Computed values

Task: estimate the PBE+U result for YBi2O4Cl [P4/mmm, tetragonal] (remark: doubtful).
Answer: harmonic mean of the directional hole effective masses 1.034 m₀